DFT results

Task: estimate the r2SCAN result for monoclinic Cu3KSe2 (C2/m).
Answer: enthalpy of formation -0.5 eV/atom